Relaxed structures from a DFT study of Si2H6 adsorbed on Mo(321) precovered with 3.0 (CH3)3CN per nm²

They can include metastable forms and reference structures, such as a clean host or a free molecule. Learned potentials proposed many of the starting structures, and made any amorphous part.

A slab (C20H51Mo99N5Si2), relaxed in rev-vdW-DF2 with the first 45 atoms held:
177
Lattice="13.6343 0 0 -5.9991 12.2436 0 0 0 30" pbc="T T F"
Mo 0 0 6
Mo 2.363 1.36 6
Mo 4.727 2.721 6
Mo 7.09 4.081 6
Mo 9.453 5.442 6
Mo -1.818 6.802 6
Mo 0.545 8.162 6
Mo 2.909 9.523 6
Mo 5.272 10.883 6
Mo 9.271 0.291 6.841
Mo 11.635 1.652 6.841
Mo 0.364 3.012 6.841
Mo 2.727 4.373 6.841
Mo 5.09 5.733 6.841
Mo 7.453 7.093 6.841
Mo -3.818 8.454 6.841
Mo -1.454 9.814 6.841
Mo 0.909 11.175 6.841
Mo 4.908 0.583 7.683
Mo 7.272 1.943 7.683
Mo 9.635 3.304 7.683
Mo -1.636 4.664 7.683
Mo 0.727 6.025 7.683
Mo 3.09 7.385 7.683
Mo 5.454 8.745 7.683
Mo 7.817 10.106 7.683
Mo -3.454 11.466 7.683
Mo 0.545 0.875 8.525
Mo 2.909 2.235 8.525
Mo 5.272 3.595 8.525
Mo 7.635 4.956 8.525
Mo 9.998 6.316 8.525
Mo -1.272 7.677 8.525
Mo 1.091 9.037 8.525
Mo 3.454 10.397 8.525
Mo 5.817 11.758 8.525
Mo 9.817 1.166 9.366
Mo 12.18 2.526 9.366
Mo 0.909 3.887 9.366
Mo 3.272 5.247 9.366
Mo 5.636 6.608 9.366
Mo 7.999 7.968 9.366
Mo -3.272 9.328 9.366
Mo -0.909 10.689 9.366
Mo 1.454 12.049 9.366
Mo 3.086 0.116 10.218
Mo 5.458 1.473 10.217
Mo 7.828 2.839 10.217
Mo 10.168 4.186 10.226
Mo -1.092 5.551 10.226
Mo 1.258 6.921 10.22
Mo 3.635 8.279 10.209
Mo 6.002 9.633 10.214
Mo -5.262 10.982 10.231
Mo 1.114 1.761 11.042
Mo 4.013 11.297 11.02
Mo 12.385 0.413 11.055
Mo 3.473 3.117 11.069
Mo 5.844 4.49 11.062
Mo 8.2 5.87 11.08
Mo -3.054 7.218 11.051
Mo -0.702 8.556 11.079
Mo 1.657 9.948 11.061
Mo 3.79 6.137 11.835
Mo -0.366 11.571 11.846
Mo 7.996 0.726 11.909
Mo 10.38 2.088 11.9
Mo -0.882 3.409 11.902
Mo 1.451 4.759 11.907
Mo 6.147 7.483 11.886
Mo 8.576 8.863 11.877
Mo -2.7 10.214 11.923
Mo 6.043 2.312 12.748
Mo 10.783 5.101 12.741
Mo 4.169 9.14 12.736
Mo 6.556 10.486 12.735
Mo 3.69 1.003 12.773
Mo -0.493 6.414 12.811
Mo 1.894 7.775 12.77
Mo -4.677 11.846 12.794
Mo 8.365 3.75 12.892
Mo 4.043 4.014 13.442
Mo 12.865 1.251 13.529
Mo 1.647 2.614 13.547
Mo 6.246 5.39 13.482
Mo 8.748 6.698 13.507
Mo -0.116 9.449 13.454
Mo 2.157 10.787 13.452
Mo 4.48 12.135 13.477
Mo -2.534 8.016 13.578
Mo 6.16 0.173 14.341
H 0.962 0.882 14.265
Mo 10.911 2.884 14.269
Mo -0.46 4.18 14.289
Mo 2.047 5.474 14.28
Mo 6.702 8.434 14.26
Mo -4.55 9.642 14.337
Mo -2.06 11.016 14.255
Mo 8.548 1.485 14.358
Mo 4.267 6.968 14.502
N 7.96 5.081 14.571
N 1.291 3.787 15.315
N -2.716 9.259 15.29
H 4.493 11.571 15.276
Si 11.941 0.08 15.61
H -4.941 10.935 15.624
H 5.856 9.186 15.702
N 7.406 0.8 15.811
Si 7.152 10.321 15.941
H 10.202 4.946 15.998
H 6.862 3.116 16.138
H 9.426 3.308 16.103
C 8.025 4.971 16.056
H -1.607 6.881 16.105
H -0.141 8.887 16.094
H 3.657 2.721 16.157
H 5.902 4.616 16.234
H 1.756 1.183 16.277
N 4.037 7.138 16.264
H 8.583 7.092 16.273
C 9.38 4.371 16.456
H 6.847 6.743 16.498
C 6.843 4.133 16.551
H 3.533 4.439 16.636
C 1.643 3.33 16.691
C 7.868 6.366 16.691
C -2.242 8.895 16.66
H -0.747 10.468 16.683
H 0.145 1.748 16.799
H -3.245 6.96 16.81
C -0.808 9.38 16.832
H 1.348 10.642 16.79
H 11.501 0.679 16.934
C 1.226 1.876 16.948
C 3.167 3.425 16.856
C -2.236 7.375 16.868
H 2.087 8.731 17.005
H 2.997 11.232 17.064
C 7.473 0.517 17.257
H 4.457 9.553 17.339
H 5.319 0.116 17.356
H 1.627 7.067 17.386
H 7.349 9.992 17.404
C 1.955 11.312 17.408
H 9.476 1.343 17.517
H 9.528 4.342 17.547
H 1.121 5.284 17.514
H -0.193 4.086 17.573
C 3.749 7.51 17.632
H -4.174 9.205 17.629
H -3.15 10.659 17.567
H 6.839 4.083 17.652
C 0.895 4.225 17.689
C 2.268 7.903 17.698
C -3.139 9.566 17.706
H 5.775 1.77 17.809
H 8.014 6.319 17.783
H -0.424 9.145 17.838
C 6.08 0.716 17.879
H 3.476 3.155 17.879
H -1.821 7.133 17.861
C 8.485 1.409 17.991
H 1.47 1.604 17.988
H 8.166 2.455 18.017
H 5.675 8.456 18.041
C 4.608 8.719 18.038
H 3.37 5.516 18.464
H 5.086 6 18.468
H 1.905 10.983 18.459
C 4.055 6.358 18.607
H 1.166 3.975 18.726
H 1.982 8.209 18.718
H -2.769 9.346 18.72
H 6.082 0.422 18.941
H 8.588 1.061 19.032
H 4.329 9.052 19.05
H 3.948 6.714 19.643

A slab (C20H51Mo99N5Si2), relaxed in rev-vdW-DF2 with the first 45 atoms held:
177
Lattice="13.6343 0 0 -5.9991 12.2436 0 0 0 30" pbc="T T F"
Mo 0 0 6
Mo 2.363 1.36 6
Mo 4.727 2.721 6
Mo 7.09 4.081 6
Mo 9.453 5.442 6
Mo -1.818 6.802 6
Mo 0.545 8.162 6
Mo 2.909 9.523 6
Mo 5.272 10.883 6
Mo 9.271 0.291 6.841
Mo 11.635 1.652 6.841
Mo 0.364 3.012 6.841
Mo 2.727 4.373 6.841
Mo 5.09 5.733 6.841
Mo 7.453 7.093 6.841
Mo -3.818 8.454 6.841
Mo -1.454 9.814 6.841
Mo 0.909 11.175 6.841
Mo 4.908 0.583 7.683
Mo 7.272 1.943 7.683
Mo 9.635 3.304 7.683
Mo -1.636 4.664 7.683
Mo 0.727 6.025 7.683
Mo 3.09 7.385 7.683
Mo 5.454 8.745 7.683
Mo 7.817 10.106 7.683
Mo -3.454 11.466 7.683
Mo 0.545 0.875 8.525
Mo 2.909 2.235 8.525
Mo 5.272 3.595 8.525
Mo 7.635 4.956 8.525
Mo 9.998 6.316 8.525
Mo -1.272 7.677 8.525
Mo 1.091 9.037 8.525
Mo 3.454 10.397 8.525
Mo 5.817 11.758 8.525
Mo 9.817 1.166 9.366
Mo 12.18 2.526 9.366
Mo 0.909 3.887 9.366
Mo 3.272 5.247 9.366
Mo 5.636 6.608 9.366
Mo 7.999 7.968 9.366
Mo -3.272 9.328 9.366
Mo -0.909 10.689 9.366
Mo 1.454 12.049 9.366
Mo 3.098 0.106 10.212
Mo 5.444 1.463 10.23
Mo 7.813 2.831 10.209
Mo 10.167 4.192 10.169
Mo -1.087 5.566 10.196
Mo 1.271 6.913 10.225
Mo 5.991 9.635 10.233
Mo -5.277 10.997 10.211
Mo 3.644 8.264 10.257
Mo 12.38 0.403 11.039
Mo 5.82 4.498 11.04
Mo 1.114 1.761 11.068
Mo 3.467 3.143 11.086
Mo 8.182 5.852 11.065
Mo -3.061 7.238 11.058
Mo -0.692 8.595 11.062
Mo 1.683 9.935 11.058
Mo 4.011 11.288 11.087
Mo -0.917 3.425 11.83
Mo 7.984 0.673 11.884
Mo 10.384 2.05 11.871
Mo 1.445 4.771 11.861
Mo 3.814 6.145 11.935
Mo 6.19 7.488 11.937
Mo 8.53 8.844 11.873
Mo -2.742 10.271 11.896
Mo -0.347 11.563 11.905
Mo 10.729 5.038 12.639
Mo 6.088 2.334 12.747
Mo 8.348 3.746 12.709
Mo -4.727 11.833 12.745
Mo -0.497 6.462 12.804
Mo 1.856 7.819 12.783
Mo 6.568 10.505 12.764
Mo 3.655 0.999 12.852
Mo 4.227 9.138 12.857
Mo 12.896 1.267 13.516
Mo 1.567 2.642 13.5
Mo 3.985 3.968 13.507
Mo 6.346 5.303 13.545
Mo 8.796 6.681 13.53
Mo -2.532 8.076 13.455
Mo -0.174 9.461 13.467
Mo 4.542 12.179 13.472
Mo 2.173 10.834 13.617
Mo 6.117 0.142 14.32
Mo 8.603 1.551 14.266
Mo 10.784 2.965 14.263
Mo -0.326 4.255 14.285
Mo 1.933 5.647 14.344
Mo 6.797 8.272 14.258
Mo -2.175 10.968 14.344
Mo -4.592 9.734 14.385
N 3.277 2.245 14.534
Mo 4.322 6.852 14.474
H 9.713 7.934 14.738
Si -2.158 5.91 14.871
H 13.11 0.757 15.284
N 6.192 6.536 15.334
N 7.869 0.046 15.435
H 9.537 2.592 15.566
H 5.582 2.038 15.843
Si -0.951 2.328 15.807
H 8.461 4.947 15.779
N 2.912 6.548 15.816
N -3.323 10.324 15.849
H 8.79 6.717 15.917
H 4.765 0.383 16.03
C 3.415 2.091 16.003
H -0.081 3.828 16.065
H 2.228 0.246 16.188
H 3.981 4.188 16.202
H 0.68 8.003 16.171
C 4.77 1.472 16.34
H 1.331 1.772 16.323
H -2.466 6.075 16.336
H 3.93 10.844 16.304
H 6.308 4.007 16.363
C 8.311 5.844 16.402
H 2.916 9.12 16.378
C 2.271 1.27 16.576
H 2.281 3.837 16.563
C 6.82 6.099 16.63
H -2.015 8.119 16.559
H 10.33 0.285 16.7
C 3.309 3.457 16.667
H 0.412 6.417 16.935
H 1.172 10.181 16.865
C 2.214 12.1 16.874
C 0.951 7.374 17.035
H -1.005 9.51 17.003
C 3.69 11.677 16.981
C 6.256 4.777 17.149
C 2.464 7.147 17.081
H 9.091 8.234 17.071
H 4.278 8.349 17.2
C 3.189 8.482 17.228
C -3.129 9.863 17.242
H -0.858 1.946 17.255
H 8.776 1.933 17.31
H 8.851 5.687 17.35
H 6.812 8.183 17.302
C -1.906 8.943 17.275
H 4.957 1.464 17.424
H 5.223 4.89 17.481
C 1.237 11.086 17.48
H 0.231 11.528 17.531
H 7.05 1.583 17.581
H 8.376 9.766 17.646
C 8.064 1.174 17.663
H 2.346 1.252 17.673
H 3.545 3.384 17.74
C 6.6 7.179 17.698
C -4.374 9.111 17.704
H -2.067 11.659 17.928
H 6.857 4.434 18.007
H 0.61 7.868 17.958
H 3.947 11.379 18.01
H 5.563 7.165 18.051
H 2.178 5.317 18.247
H 2.921 8.987 18.167
C -2.88 10.997 18.25
H 3.831 5.984 18.349
C 2.767 6.243 18.288
H -1.768 8.518 18.284
H -3.786 11.593 18.414
H 1.533 10.806 18.503
H 7.254 7.003 18.566
H 8.268 0.981 18.728
H -4.268 8.765 18.746
H 2.494 6.779 19.211
H -2.591 10.548 19.212

A slab (C20H51Mo99N5Si2), relaxed in rev-vdW-DF2 with the first 45 atoms held:
177
Lattice="13.6343 0 0 -5.9991 12.2436 0 0 0 30" pbc="T T F"
Mo 0 0 6
Mo 2.363 1.36 6
Mo 4.727 2.721 6
Mo 7.09 4.081 6
Mo 9.453 5.442 6
Mo -1.818 6.802 6
Mo 0.545 8.162 6
Mo 2.909 9.523 6
Mo 5.272 10.883 6
Mo 9.271 0.291 6.841
Mo 11.635 1.652 6.841
Mo 0.364 3.012 6.841
Mo 2.727 4.373 6.841
Mo 5.09 5.733 6.841
Mo 7.453 7.093 6.841
Mo -3.818 8.454 6.841
Mo -1.454 9.814 6.841
Mo 0.909 11.175 6.841
Mo 4.908 0.583 7.683
Mo 7.272 1.943 7.683
Mo 9.635 3.304 7.683
Mo -1.636 4.664 7.683
Mo 0.727 6.025 7.683
Mo 3.09 7.385 7.683
Mo 5.454 8.745 7.683
Mo 7.817 10.106 7.683
Mo -3.454 11.466 7.683
Mo 0.545 0.875 8.525
Mo 2.909 2.235 8.525
Mo 5.272 3.595 8.525
Mo 7.635 4.956 8.525
Mo 9.998 6.316 8.525
Mo -1.272 7.677 8.525
Mo 1.091 9.037 8.525
Mo 3.454 10.397 8.525
Mo 5.817 11.758 8.525
Mo 9.817 1.166 9.366
Mo 12.18 2.526 9.366
Mo 0.909 3.887 9.366
Mo 3.272 5.247 9.366
Mo 5.636 6.608 9.366
Mo 7.999 7.968 9.366
Mo -3.272 9.328 9.366
Mo -0.909 10.689 9.366
Mo 1.454 12.049 9.366
Mo 3.083 0.121 10.218
Mo 5.462 1.473 10.219
Mo 7.824 2.83 10.218
Mo 10.155 4.184 10.221
Mo -1.093 5.554 10.219
Mo 1.261 6.921 10.22
Mo 3.628 8.28 10.211
Mo 5.994 9.636 10.22
Mo -5.266 10.992 10.235
Mo -3.058 7.21 11.04
Mo 4.013 11.298 11.026
Mo 12.383 0.405 11.059
Mo 1.113 1.778 11.076
Mo 3.479 3.133 11.057
Mo 5.841 4.487 11.06
Mo 8.2 5.86 11.077
Mo -0.705 8.564 11.076
Mo 1.656 9.952 11.061
Mo -0.911 3.413 11.846
Mo 3.779 6.135 11.841
Mo -0.377 11.572 11.847
Mo 7.998 0.72 11.929
Mo 10.38 2.079 11.899
Mo 1.429 4.765 11.925
Mo 6.15 7.479 11.882
Mo 8.568 8.848 11.868
Mo -2.709 10.21 11.912
Mo 6.029 2.308 12.748
Mo 10.801 5.074 12.738
Mo 6.576 10.491 12.736
Mo 3.681 0.986 12.77
Mo -0.509 6.407 12.777
Mo 1.882 7.755 12.787
Mo 4.179 9.125 12.751
Mo -4.675 11.846 12.797
Mo 8.358 3.728 12.882
Mo 12.92 1.302 13.494
Mo 1.635 2.626 13.457
Mo 3.967 4.019 13.454
Mo 6.236 5.361 13.472
Mo 8.743 6.68 13.49
Mo -0.122 9.452 13.453
Mo 2.147 10.791 13.468
Mo 4.537 12.155 13.529
Mo -2.549 8.023 13.566
Mo 10.89 2.901 14.229
Mo 6.726 8.373 14.257
Mo -4.553 9.66 14.318
H 3.885 10.439 14.268
Mo -2.057 11.043 14.25
Mo 6.171 0.178 14.354
Mo 8.571 1.462 14.381
Mo -0.363 4.263 14.352
Mo 2.015 5.563 14.415
Mo 4.301 6.966 14.477
N 7.956 5.058 14.554
H -0.245 0.804 15.272
N -2.747 9.236 15.265
H -4.928 10.96 15.57
Si 6 12.239 15.609
H 5.915 9.134 15.746
N 7.393 0.79 15.829
N 0.837 4.795 15.848
C 8.038 4.971 16.035
H 10.206 5.098 15.985
H -0.142 9.166 15.978
Si 7.181 10.237 15.971
H 9.544 3.403 16.069
H 6.984 3.061 16.153
H 8.53 7.095 16.211
N 4.159 7.191 16.233
H -0.789 7.511 16.174
H -0.959 2.871 16.261
H 5.939 4.497 16.274
H 1.531 2.22 16.43
C 9.426 4.459 16.434
H 6.793 6.702 16.433
C 6.919 4.077 16.564
C 7.826 6.367 16.64
C -0.802 8.525 16.603
C -2.227 9.085 16.652
H -1.662 11.191 16.717
H 11.7 0.679 16.928
H 2.646 10.972 16.918
H -3.084 7.124 17.021
H 0.89 10.693 17.023
H 2.706 3.357 17.138
C 0.65 4.091 17.137
C 1.686 2.957 17.237
C -0.773 3.509 17.156
H -1.518 4.319 17.196
H 1.78 7.077 17.213
H 2.272 8.774 17.186
C 7.487 0.524 17.277
C -2.25 10.466 17.319
H 9.606 1.031 17.394
H 7.449 9.905 17.425
H -3.28 10.845 17.398
C 1.726 11.263 17.45
H 5.313 0.475 17.488
H 9.566 4.425 17.526
C -3.087 8.125 17.475
H -4.123 8.488 17.542
C 3.889 7.423 17.626
H -0.358 8.491 17.611
H 4.563 9.5 17.613
H 6.959 4.03 17.665
H 7.97 6.354 17.733
C 2.408 7.823 17.713
C 8.667 1.272 17.915
H 8.514 2.356 17.891
H 3.748 5.265 17.945
C 6.179 0.934 17.979
H 6.038 2.022 17.954
H -0.931 2.847 18.022
H 5.816 8.336 18.12
H 1.6 2.436 18.205
C 4.746 8.574 18.178
H 0.083 5.876 18.251
H -1.797 10.439 18.322
C 0.755 5.012 18.359
H 5.304 5.974 18.419
C 4.217 6.14 18.414
H 1.773 5.372 18.517
H -2.682 8.043 18.496
H 1.832 10.998 18.515
H 2.079 7.936 18.76
H 6.195 0.611 19.032
H 8.776 0.969 18.968
H 4.486 8.752 19.233
H 0.451 4.449 19.255
H 3.873 6.221 19.457

A slab (C20H51Mo99N5Si2), relaxed in rev-vdW-DF2 with the first 45 atoms held:
177
Lattice="13.6343 0 0 -5.9991 12.2436 0 0 0 30" pbc="T T F"
Mo 0 0 6
Mo 2.363 1.36 6
Mo 4.727 2.721 6
Mo 7.09 4.081 6
Mo 9.453 5.442 6
Mo -1.818 6.802 6
Mo 0.545 8.162 6
Mo 2.909 9.523 6
Mo 5.272 10.883 6
Mo 9.271 0.291 6.841
Mo 11.635 1.652 6.841
Mo 0.364 3.012 6.841
Mo 2.727 4.373 6.841
Mo 5.09 5.733 6.841
Mo 7.453 7.093 6.841
Mo -3.818 8.454 6.841
Mo -1.454 9.814 6.841
Mo 0.909 11.175 6.841
Mo 4.908 0.583 7.683
Mo 7.272 1.943 7.683
Mo 9.635 3.304 7.683
Mo -1.636 4.664 7.683
Mo 0.727 6.025 7.683
Mo 3.09 7.385 7.683
Mo 5.454 8.745 7.683
Mo 7.817 10.106 7.683
Mo -3.454 11.466 7.683
Mo 0.545 0.875 8.525
Mo 2.909 2.235 8.525
Mo 5.272 3.595 8.525
Mo 7.635 4.956 8.525
Mo 9.998 6.316 8.525
Mo -1.272 7.677 8.525
Mo 1.091 9.037 8.525
Mo 3.454 10.397 8.525
Mo 5.817 11.758 8.525
Mo 9.817 1.166 9.366
Mo 12.18 2.526 9.366
Mo 0.909 3.887 9.366
Mo 3.272 5.247 9.366
Mo 5.636 6.608 9.366
Mo 7.999 7.968 9.366
Mo -3.272 9.328 9.366
Mo -0.909 10.689 9.366
Mo 1.454 12.049 9.366
Mo 3.093 0.104 10.211
Mo 5.449 1.473 10.223
Mo 7.813 2.817 10.219
Mo 10.181 4.191 10.216
Mo -1.096 5.559 10.214
Mo 1.263 6.918 10.24
Mo 3.648 8.276 10.215
Mo 6.015 9.636 10.224
Mo -5.275 11.002 10.221
Mo 3.491 3.124 11.044
Mo 8.194 5.841 11.019
Mo 4.02 11.288 11.024
Mo 12.367 0.421 11.053
Mo 1.125 1.783 11.075
Mo 5.841 4.48 11.061
Mo -3.073 7.202 11.087
Mo -0.705 8.581 11.093
Mo 1.636 9.946 11.065
Mo 7.983 0.674 11.866
Mo 10.346 2.053 11.917
Mo -0.909 3.436 11.898
Mo 1.468 4.787 11.908
Mo 3.809 6.106 11.877
Mo 6.197 7.47 11.886
Mo 8.563 8.854 11.892
Mo -2.736 10.207 11.871
Mo -0.384 11.601 11.919
Mo 4.22 9.163 12.733
Mo 3.674 0.992 12.763
Mo 6.028 2.343 12.792
Mo 8.385 3.676 12.754
Mo 10.723 5.067 12.77
Mo -0.594 6.429 12.846
Mo 1.934 7.822 12.761
Mo 6.57 10.473 12.767
Mo -4.685 11.885 12.756
Mo 6.422 5.342 13.441
Mo 2.165 10.837 13.45
Mo 12.891 1.27 13.52
Mo 1.665 2.623 13.475
Mo 3.962 3.985 13.546
Mo 8.705 6.684 13.534
Mo -0.221 9.374 13.489
Mo 4.478 12.141 13.47
Mo -2.593 8.069 13.581
Mo -0.479 4.103 14.25
H 0.969 0.931 14.303
Mo 1.878 5.704 14.269
Mo 4.404 6.909 14.27
Mo 6.623 8.274 14.303
Mo -4.471 9.689 14.29
Mo 6.22 0.163 14.361
Mo 8.512 1.55 14.386
Mo 10.904 2.865 14.383
N 0.607 7.48 14.41
Mo -2.178 11.056 14.353
N 9.552 7.765 15.123
N 3.604 5.256 15.292
H 4.564 11.678 15.311
Si 12.071 0.061 15.553
H 5.356 7.884 15.606
N 9.693 2.278 15.845
H -4.919 10.722 15.82
N -1.067 11.837 15.81
C 0.575 7.624 15.919
H -1.561 7.943 15.866
Si 7.141 10.283 15.852
H 5.657 3.7 15.96
H 1.751 9.442 15.99
H 10.125 5.315 16.103
H 2.742 7.975 16.114
H -0.607 9.44 16.104
H -0.437 5.718 16.245
H 3.161 2.825 16.334
H 1.361 5.557 16.347
H 7.81 6.004 16.288
C -0.669 8.368 16.353
C 1.785 8.424 16.418
H 5.989 5.373 16.461
C 0.494 6.228 16.555
C 9.483 7.342 16.559
H 7.325 7.698 16.632
H 2.696 0.783 16.716
C 5.412 4.471 16.709
C 3.928 4.828 16.687
H -2.199 6.353 16.686
H 5.126 1.98 16.796
C 10.375 6.124 16.808
H 11.807 0.599 16.922
C 8.055 6.901 16.873
H 7.455 2.868 17.061
C 3.06 3.628 17.081
H 1.992 3.888 17.134
H -2.929 9.073 17.099
H 8.364 0.45 17.234
C -1.355 12.166 17.221
C 9.524 2.301 17.312
H 8.546 4.246 17.266
H 7.05 9.905 17.322
H -3.372 11.337 17.263
C 3.126 0.06 17.424
H 4.334 6.845 17.427
H -0.802 8.282 17.442
C -3.764 8.492 17.504
H 1.766 8.507 17.516
H 6.444 1.062 17.554
C 5.36 1.228 17.552
C 8.336 3.226 17.604
H 11.101 3.784 17.593
H 5.723 4.123 17.704
C 3.748 5.959 17.716
H 0.483 6.294 17.655
H 9.028 9.178 17.657
H 10.042 0.213 17.759
C 9.181 0.888 17.83
H 10.223 5.767 17.837
H 2.704 6.257 17.851
H 7.933 6.67 17.945
H 11.609 2.125 17.968
C 10.774 2.833 18.033
H 0.233 10.856 17.958
H 3.36 3.239 18.065
H -1.412 10.18 18.162
C -0.815 11.098 18.19
H 2.898 0.392 18.45
H 5.068 1.608 18.545
H -3.471 8.093 18.489
H 8.106 3.247 18.683
H 4.12 5.61 18.692
H 8.861 0.939 18.883
H 10.547 3.002 19.098
H -0.858 11.493 19.217

A slab (C20H51Mo99N5Si2), relaxed in rev-vdW-DF2 with the first 45 atoms held:
177
Lattice="13.6343 0 0 -5.9991 12.2436 0 0 0 30" pbc="T T F"
Mo 0 0 6
Mo 2.363 1.36 6
Mo 4.727 2.721 6
Mo 7.09 4.081 6
Mo 9.453 5.442 6
Mo -1.818 6.802 6
Mo 0.545 8.162 6
Mo 2.909 9.523 6
Mo 5.272 10.883 6
Mo 9.271 0.291 6.841
Mo 11.635 1.652 6.841
Mo 0.364 3.012 6.841
Mo 2.727 4.373 6.841
Mo 5.09 5.733 6.841
Mo 7.453 7.093 6.841
Mo -3.818 8.454 6.841
Mo -1.454 9.814 6.841
Mo 0.909 11.175 6.841
Mo 4.908 0.583 7.683
Mo 7.272 1.943 7.683
Mo 9.635 3.304 7.683
Mo -1.636 4.664 7.683
Mo 0.727 6.025 7.683
Mo 3.09 7.385 7.683
Mo 5.454 8.745 7.683
Mo 7.817 10.106 7.683
Mo -3.454 11.466 7.683
Mo 0.545 0.875 8.525
Mo 2.909 2.235 8.525
Mo 5.272 3.595 8.525
Mo 7.635 4.956 8.525
Mo 9.998 6.316 8.525
Mo -1.272 7.677 8.525
Mo 1.091 9.037 8.525
Mo 3.454 10.397 8.525
Mo 5.817 11.758 8.525
Mo 9.817 1.166 9.366
Mo 12.18 2.526 9.366
Mo 0.909 3.887 9.366
Mo 3.272 5.247 9.366
Mo 5.636 6.608 9.366
Mo 7.999 7.968 9.366
Mo -3.272 9.328 9.366
Mo -0.909 10.689 9.366
Mo 1.454 12.049 9.366
Mo 3.086 0.118 10.217
Mo 5.449 1.466 10.211
Mo 7.821 2.836 10.212
Mo 10.179 4.191 10.201
Mo -1.082 5.551 10.221
Mo 1.283 6.919 10.221
Mo 3.657 8.283 10.229
Mo 6.018 9.639 10.218
Mo -5.271 10.985 10.238
Mo 5.846 4.498 11.03
Mo -3.048 7.213 11.038
Mo 12.396 0.414 11.097
Mo 1.113 1.77 11.072
Mo 3.471 3.12 11.079
Mo 8.198 5.857 11.062
Mo -0.708 8.56 11.069
Mo 1.671 9.946 11.069
Mo 4.03 11.299 11.067
Mo 7.975 0.713 11.899
Mo 10.384 2.073 11.9
Mo -0.896 3.419 11.887
Mo 1.464 4.77 11.912
Mo 3.838 6.128 11.899
Mo 6.2 7.522 11.911
Mo 8.586 8.854 11.902
Mo -2.703 10.217 11.915
Mo -0.367 11.57 11.85
Mo 6.025 2.345 12.74
Mo 10.739 5.099 12.745
Mo 3.675 1.015 12.785
Mo 8.358 3.738 12.754
Mo -0.518 6.432 12.787
Mo 1.842 7.814 12.759
Mo 4.213 9.12 12.788
Mo -4.624 11.864 12.789
Mo 6.577 10.553 12.874
Mo 4.053 3.966 13.444
Mo 12.903 1.207 13.54
Mo 6.344 5.33 13.537
Mo 8.793 6.699 13.463
Mo -0.121 9.445 13.468
Mo 2.173 10.794 13.462
Mo 4.425 12.169 13.518
Mo 1.579 2.591 13.593
Mo -2.524 8.058 13.573
Mo 10.841 2.913 14.222
Mo 2.031 5.544 14.222
Mo 6.81 8.237 14.239
Mo -2.068 11.028 14.238
Mo 6.157 0.176 14.347
Mo 8.512 1.566 14.321
Mo -0.528 4.191 14.251
Mo 4.268 6.893 14.276
Mo -4.572 9.621 14.298
N 6.139 11.782 14.585
N 1.241 3.922 15.296
N 6.089 6.573 15.301
N -2.753 9.315 15.309
N 7.322 0.928 15.789
H 7.996 4.636 15.95
H 8.62 6.303 16.04
H 5.772 9.403 15.967
H -0.581 7.778 16.077
H 4.329 10.419 16.09
C 6.199 11.546 16.052
H -5.315 12.118 16.124
H 7.997 10.336 16.158
H -0.224 9.521 16.258
H 12.023 1.449 16.447
H 2.646 1.863 16.448
H 3.627 3.338 16.367
H 5.613 4.169 16.427
C 5.371 10.324 16.436
H 10.498 0.546 16.539
C 7.966 5.564 16.542
C 7.645 11.341 16.513
C 6.538 6.112 16.645
H -2.869 6.885 16.565
C 1.515 3.701 16.741
C -0.794 8.673 16.686
C -2.299 8.981 16.689
C 11.572 0.502 16.782
C 2.786 2.862 16.893
H 2.471 5.662 16.938
H 0.264 1.953 16.961
C 5.611 5.004 17.145
H 5.128 0.421 17.215
H -0.6 3.49 17.246
H 4.581 5.376 17.244
C -3.048 7.756 17.216
H 9.504 7.952 17.246
H -2.102 11.09 17.203
C 7.25 0.9 17.255
H 0.733 5.646 17.344
H 7.19 8.083 17.328
H 1.046 10.975 17.32
H 5.479 2.155 17.369
C 0.353 2.955 17.397
C 1.671 5.07 17.421
H 2.729 11.547 17.423
H 7.833 2.977 17.52
H 8.397 5.366 17.538
H 5.395 10.172 17.526
H 9.201 1.84 17.575
C 6.5 7.281 17.636
H 3.028 8.506 17.648
C -2.585 10.183 17.601
H 7.713 11.305 17.613
C 5.799 1.155 17.687
H 5.485 7.701 17.69
H -0.422 8.5 17.709
H -3.667 10.374 17.665
C 1.697 11.754 17.742
H 11.686 0.414 17.874
C 8.15 1.984 17.865
H 3.058 2.742 17.955
H 5.941 4.628 18.128
H -2.712 7.506 18.236
H 0.522 2.85 18.481
H 1.928 4.958 18.486
H 6.793 6.942 18.643
H -2.201 10.007 18.618
H 5.69 1.077 18.781
H 1.65 11.7 18.842
H 8.091 1.96 18.965
Si 2.897 8.412 19.135
H 1.487 8.725 19.518
H 3.198 7.009 19.555
H 4.186 11.273 19.863
H 5.792 9.467 19.996
Si 4.372 9.847 20.267
H 4.132 9.737 21.738
